Formula  Space group  Case  Method  Remark  Result  experiment
HgTe  P3221  -  PBEsol+D3(BJ)  -  theoretical max. energy gap near E_F 0.672 eV; theoretical highest occupied to lowest unoccupied eigenvalue gap 0.672 eV  HgTe (phase not stated): band gap = 0.0 eV (zero-gap material)
NiRu₈  I4/mmm  -  PET-OMat-S (machine-learned potential)  -  modulus of rigidity (Hill average) 161.1 GPa; VRH-averaged elastic modulus E 404.6 GPa; elastic stiffness constant C11 519.9 GPa; elastic stiffness constant C12 105.4 GPa; elastic stiffness constant C13 203.9 GPa; elastic stiffness constant C33 423.8 GPa  -
CaNi₂Ga₂  -  slab cut parallel to the (100) plane, roughly 8 angstroms thick  HISS  -  WF 3.91 eV  -
Mg₁₄InGa  P4/mmm  Al dopant on a Ga site, 1 out of 4  DFT-PBEsol  doubtful  electronic density of states near the Fermi level (within about 0.4 eV) 0.387 states/eV per atom  -
Zr2TiGaC  Cmcm  -  AM05  doubtful: it includes the strain energy of another functional's geometry  formation enthalpy -0.68 eV/atom  -
TaW₂MoSe₈  P6̄m2  -  optB88-vdW  -  electronic density of states near the Fermi level (within about 0.4 eV) 0.217 states/eV per atom  -
La₅RuSe₄  I4/m  (100) facet, 9.5 Å thin film  DFT-r2SCAN  -  WF 2.34 eV  -
In₃Ga₂Al₂As₇  I4̄m2  -  DFT-PBEsol  -  a-axis length 4.132 Å; unit-cell edge length c 40.94 Å  -
Cs2K2Ta3BiO12  Fmmm  -  MACE-MPA-0 (machine-learned potential)  -  cell volume per atom 14.3 Å³/atom  -
MnSnSb₂O₈  Cmmm  (010) facet, 10.2 Å thin film  DFT-PBEsol  not the ground state  electronic density of states near the Fermi level (within about 0.2 eV) 0.193 states/eV per atom; spin polarization near E_F 65.17 %; maximum local spin moment 3.907 μB  -
Ir  R3̄m  (0001) facet, 13.3 Å thin film  vdW-DF-C09  doubtful: it includes the strain energy of another functional's geometry  surface formation energy 3.10 J m⁻²  -
Co₅RuGe₂Si  Amm2  -  PET-OMat-S (machine-learned potential)  -  Γ-point frequency of the computational cell's topmost phonon branch 427.6 cm^-1; excess enthalpy over a mechanical mixture of P6̄2m Ru₆Ge₂Si and P6̄2m Co₆Ge₂Si 13.32 meV/atom  -
Sc₃PtZn₃Si₂  P6̄2m  (101̄0) facet, 22.5 Å thin film  GAM  -  electronic density of states near the Fermi level (within about 0.2 eV) 0.408 states/eV per atom  -
TiSnPt₂Se₈  P1̄  Cl dopant on a Se site (site 4 of 4), 1 out of 16  DFT-HSE06  -  electronic density of states near the Fermi level (within about 0.4 eV) 0.133 states/eV per atom  -
Au₅AgGa  P4/mmm  neutral Ag vacancy, 28-atom supercell  HSEsol  -  electronic density of states near the Fermi level (within about 0.4 eV) 0.266 states/eV per atom  -
Mg₃La₃Pt₂Pd  P6̄2m  -  PET-MAD-S 1.6 (machine-learned potential)  -  cell volume per atom 23.7 Å³/atom  -
La₃Bi₂S  P3̄m1  (112̄0) facet, 4.5 Å thin film  r2SCAN+SOC  -  theoretical VBM–CBM gap 0.00 eV  -
Ti₂NbZn  I4/mmm  neutral Ti vacancy, 36-atom cell, μ_i = μ_i(pure element)  DFT-HSE06  doubtful: it includes the strain energy of another functional's geometry  defect formation energy 1.90 eV  -
Sr2CuNi3Sb4  C222  Ag substituting for Ni (5-fold site), 1 in 9  DFT-PBEsol  -  a-axis length 6.351 Å; lattice constant b 6.368 Å; unit-cell edge length c 10.32 Å; doped-site bond distance d_avg, averaged over the 5 nearest neighbours 2.785 Å; volumetric strain based on volume per atom 2.217 %  -
La₂PdAgGe₂  P6̄m2  neutral Pd vacancy, 24-atom supercell  r2SCAN+SOC  -  electronic density of states near the Fermi level (within about 0.4 eV) 0.549 states/eV per atom  -
ZnSe  R3m  (112̄0) facet, 8.0 Å thin film  rMS-RPBEl  doubtful: it includes the strain energy of another functional's geometry  surface formation energy 0.20 J m⁻²  ZnSe (F-43m): surface energy = 0.6 J/m² ((110) face, fracture energy, fracture experiments)
Au₄CuGa₂  Pbam  (110) facet, 10.9 Å thin film  DFT-PBEsol  -  surface formation energy 0.92 J m⁻²  -
SrNi₃Si₂  P6₃/mmc  neutral Ni vacancy (7-fold site), 36-atom cell, μ_i = μ_i(pure element)  DFT-HSE06  doubtful: it includes the strain energy of another functional's geometry  defect formation energy 1.43 eV  -
K₂MgCoH₆  P3̄  neutral Li at an interstitial site, 30-atom cell, μ_i = μ_i(pure element)  DFT-HSE06  doubtful: it includes the strain energy of another functional's geometry  defect formation energy 0.79 eV  -
FeSi-type RuSi  P213  Cr substituting for Ru, 1 in 16  DFT-r2SCAN  -  a-axis length 4.700 Å; doped-site bond distance d_avg, averaged over the 13 nearest neighbours 2.679 Å; volumetric strain based on volume per atom -0.279 %  -
GaAl₅As₄Sb₂  P3m1  neutral As vacancy (site 3 of 4), 48-atom supercell  DFT-r2SCAN  doubtful: the moment doesn't fit the electron count, so bands are partly filled on this k-mesh  total spin moment m_s of the cell 0.778 μB; maximum local spin moment 0.085 μB  -
Cr₃CN  Cmcm  -  DFT-r2SCAN  -  electronic density of states near the Fermi level (within about 0.4 eV) 0.835 states/eV per atom  -
Ti₆CoCu₅  Cmm2  (010) facet, 12.9 Å thin film  DFT-PBEsol  -  electronic density of states near the Fermi level (within about 0.2 eV) 0.718 states/eV per atom  -
La₈AuZn₂  C2/m  (110) facet, 10.0 Å thin film  DFT-r2SCAN  -  WF 2.80 eV  -
Ti₄CSb₂  I4/mmm  -  r2SCAN+SOC  -  cell volume per atom 17.3 Å³/atom  -
PbGe₅Se₆  P6̄2m  -  DFT-HSE06  -  theoretical VBM–CBM gap 0.00 eV  -
AuAg  Imma  (001) facet, 14.2 Å thin film  DFT-r2SCAN  -  electronic density of states near the Fermi level (within about 0.2 eV) 0.288 states/eV per atom  -